Within r2SCAN meta-GGA, La2Pt3ZnSn4 (space group P-4m2) is found to have a density of states within about 0.4 eV of the Fermi level of 0.378 states/eV per atom.
The neutral As vacancy (next to 3 Al and 3 In) in In3AlAs4 (space group R-3m) (supercell of 32 atoms) was studied in HSE06 hybrid DFT (remark: doubtful), where its density of states within about 0.4 eV of the Fermi level equals 0.309 states/eV per atom.
A Hf atom occupying a Zr lattice site in ZrS (space group P4/nmm) (sublattice concentration 1/16) was studied in DFT (PBEsol), where its density of states within about 0.4 eV of the Fermi level equals 0.588 states/eV per atom.
A neutral La vacancy (next to 1 As, 3 S and 2 Sn) in La4SnAsS2 (space group P2/m) (32-atom cell) was studied in DFT (PBEsol), where its density of states within about 0.4 eV of the Fermi level equals 0.467 states/eV per atom.
Within SG4, the neutral Ti vacancy (site 1 of 3) in HfZrTi3N5 (space group I4mm) (supercell of 50 atoms) is found to have a density of states within about 0.4 eV of the Fermi level of 0.377 states/eV per atom.
Within DFT (PBEsol), Mn substituting for Mo in MoRh4 (space group C2/m) (1 in 6) is found to have a density of states within about 0.4 eV of the Fermi level of 1.110 states/eV per atom, a spin polarisation near the Fermi level of 0.76 %, a net spin moment of the cell of 3.101 μB and a largest spin moment on one atom of 3.073 μB.
Within DFT (PBEsol), Zn2Cr3O8 (space group C2/m) is found to have a density of states within about 0.4 eV of the Fermi level of 0.493 states/eV per atom, a spin polarisation near the Fermi level of 99.99 % and a largest spin moment on one atom of 1.862 μB.
A neutral O vacancy (site 1 of 3) in La6NO5 (space group C2/m) (36-atom cell) was studied in HISS, where its density of states within about 0.4 eV of the Fermi level equals 0.341 states/eV per atom.
Within HSE06 hybrid DFT, the neutral Cu vacancy in CaScCu2Ga2 (space group P-3m1) (supercell of 36 atoms) is found to have a density of states within about 0.4 eV of the Fermi level of 0.380 states/eV per atom.
A F atom occupying a H lattice site in LiNiH3 (space group Pm-3m) (sublattice concentration 1/24) was studied in DFT (PBEsol), where its density of states within about 0.4 eV of the Fermi level equals 0.155 states/eV per atom.
Y5Sb3 (space group P63/mcm) was studied in OFR2, where its density of states within about 0.4 eV of the Fermi level equals 0.770 states/eV per atom.
Within MS0, the neutral N vacancy (next to 3 Hf and 3 Zr) in Hf3ZrC3N (space group Cm) (supercell of 48 atoms) is found to have a density of states within about 0.4 eV of the Fermi level of 0.155 states/eV per atom.
Within vdW-DF-cx, TiSnNbS6 (space group Cm) is found to have a density of states within about 0.4 eV of the Fermi level of 0.358 states/eV per atom.
Within HSE06 hybrid DFT, C substituting for N in RuN2 (space group Pnnm) (25% C) is found to have a density of states within about 0.4 eV of the Fermi level of 0.276 states/eV per atom.
Within r2SCAN meta-GGA, a neutral Co-on-Fe antisite (site 4 of 5) in Fe5Co3Pt8 (space group Pm) (32-atom cell) is found to have a density of states within about 0.4 eV of the Fermi level of 0.539 states/eV per atom, a spin polarisation near the Fermi level of -46.84 %, a net spin moment of the cell of 49.66 μB and a largest spin moment on one atom of 3.394 μB.
Within r2SCAN+rVV10, the neutral Cr vacancy in CrNi6Sb (space group P4/mmm) (supercell of 32 atoms) is found to have a density of states within about 0.4 eV of the Fermi level of 0.889 states/eV per atom, a spin polarisation near the Fermi level of 2.44 %, a net spin moment of the cell of 16.01 μB and a largest spin moment on one atom of 2.623 μB.
An As atom occupying a Se lattice site (site 2 of 2) in Ti3S4Se2 (space group P3m1) (sublattice concentration 1/8) was studied in DFT-LDA, where its density of states within about 0.4 eV of the Fermi level equals 0.301 states/eV per atom.
Within LAK, Rh2NiInC (space group P4/mmm) is found to have a density of states within about 0.4 eV of the Fermi level of 0.539 states/eV per atom.
The neutral Sn vacancy in CaLa2SnN (space group P4/mmm) (supercell of 30 atoms) was studied in r2SCAN meta-GGA, where its density of states within about 0.4 eV of the Fermi level equals 0.571 states/eV per atom.
Within r2SCAN meta-GGA, a Ta atom occupying a Nb lattice site in A15 Nb3Al (sublattice concentration 1/24) is found to have a density of states within about 0.4 eV of the Fermi level of 1.174 states/eV per atom.
Ag4GeSb3Te8 (space group R-3m) was studied in DFT-LDA, where its density of states within about 0.4 eV of the Fermi level equals 0.314 states/eV per atom.
Within HSE06 hybrid DFT, La8Ir3PdAu4 (space group R-3m) is found to have a density of states within about 0.4 eV of the Fermi level of 0.493 states/eV per atom.
Within r2SCAN+SOC, a neutral Sn vacancy (site 1 of 2) in Mg4GaSn3 (space group P4/mmm) (32-atom cell) (remark: doubtful) is found to have a density of states within about 0.4 eV of the Fermi level of 0.400 states/eV per atom.
Ba3Mn2S6 (space group Fmmm) was studied in DFT (PBEsol), where its density of states within about 0.4 eV of the Fermi level equals 0.327 states/eV per atom, its spin polarisation near the Fermi level equals 71.08 % and its largest spin moment on one atom equals 3.413 μB.